DFT results

r2SCAN meta-GGA run on Mg2In4Ga (space group P1, triclinic), silicon dopant on an indium site (SiIn) (site 8 of 8), 1 in 16 finished: density of states N(E) averaged over approximately EF ± 0.4 eV = 0.385 states/eV per atom
r²SCAN+SOC run on ScHfPt4Si2 (space group Amm2, orthorhombic), germanium dopant on a silicon site (GeSi) (next to 3 Hf and 6 Pt), 25% Ge finished: density of states N(E) averaged over approximately EF ± 0.4 eV = 0.311 states/eV per atom
r²SCAN+D3(BJ)-ATM run on Sr2RuGa (space group R3m, rhombohedral) finished: density of states N(E) averaged over approximately EF ± 0.4 eV = 0.659 states/eV per atom
DFT (PBEsol) run on V3MnGa2C2 (space group P3m1, trigonal), titanium dopant on a manganese site (Ti_{Mn}), 1 in 4 finished: density of states N(E) averaged over approximately EF ± 0.4 eV = 0.603 states/eV per atom, spin polarization near EF = 3.23 %, maximum spin magnetic moment on a single atom = 1.425 μB
HSE06 hybrid DFT run on Mo2V2S3Te5 (space group P3m1, trigonal), neutral molybdenum-site vacancy (v_{Mo}) (site 1 of 2), 36-atom cell finished: density of states N(E) averaged over approximately EF ± 0.4 eV = 0.274 states/eV per atom, spin polarization near EF = -10.68 %, net spin magnetisation per cell = 6.641 μB, maximum spin magnetic moment on a single atom = 1.619 μB
HSE12s run on Co3GaAl3 (space group R-3m, rhombohedral) finished: density of states N(E) averaged over approximately EF ± 0.4 eV = 0.201 states/eV per atom, spin polarization near EF = 10.17 %, maximum spin magnetic moment on a single atom = 1.563 μB
r2SCAN meta-GGA run on NbIr3 (space group R-3m, rhombohedral) finished: density of states N(E) averaged over approximately EF ± 0.4 eV = 0.390 states/eV per atom, arithmetic mean of the Voigt and Reuss shear moduli = 225.7 GPa, Young's modulus (Voigt–Reuss–Hill average) = 554.1 GPa, c11 = 665.6 GPa, c12 = 192.2 GPa, c13 = 160.1 GPa
r2SCAN meta-GGA run on CrCo7 (space group Fm-3m, cubic), neutral antisite cobalt on the chromium sublattice (CoCr), 32-atom cell finished: density of states N(E) averaged over approximately EF ± 0.4 eV = 0.856 states/eV per atom, spin polarization near EF = -26.81 %, net spin magnetisation per cell = 53.85 μB, maximum spin magnetic moment on a single atom = 1.907 μB
HSE06 hybrid DFT run on Sr2Pt4Ga3Bi (space group C222, orthorhombic), tin dopant on a gallium site (SnGa) (4-fold site), 1 in 9 finished: density of states N(E) averaged over approximately EF ± 0.4 eV = 0.342 states/eV per atom
r2SCAN meta-GGA run on WMo3N2 (space group P-4m2, tetragonal), neutral tungsten-site vacancy (VW), 24-atom cell finished: density of states N(E) averaged over approximately EF ± 0.4 eV = 0.532 states/eV per atom
HSE12 run on Ir3Ni (space group P4/mmm, tetragonal) finished: density of states N(E) averaged over approximately EF ± 0.4 eV = 0.583 states/eV per atom
HSE06 hybrid DFT run on WInO4 (space group Cmmm, orthorhombic), neutral tungsten-site vacancy (VW), 24-atom cell finished: density of states N(E) averaged over approximately EF ± 0.4 eV = 0.174 states/eV per atom
r2SCAN meta-GGA run on Ti4C3S (space group P63/mmc, hexagonal) finished: density of states N(E) averaged over approximately EF ± 0.4 eV = 0.273 states/eV per atom
DFT (PBEsol) run on PdRuF6 (space group R-3, rhombohedral), iron dopant on a ruthenium site (FeRu), 1 in 4 finished: density of states N(E) averaged over approximately EF ± 0.4 eV = 0.541 states/eV per atom, spin polarization near EF = -45.76 %, net spin magnetisation per cell = 4.001 μB, maximum spin magnetic moment on a single atom = 3.740 μB
DFT-LDA run on Hf3Ir2CuAl3 (space group P31m, trigonal), indium dopant on an iridium site (InIr), 1 in 6 finished: density of states N(E) averaged over approximately EF ± 0.4 eV = 0.409 states/eV per atom
DFT (PBEsol) run on La2Pd3TiGe4 (space group C222, orthorhombic), platinum dopant on a palladium site (PtPd) (5-fold site), 1 in 9 finished: density of states N(E) averaged over approximately EF ± 0.4 eV = 0.502 states/eV per atom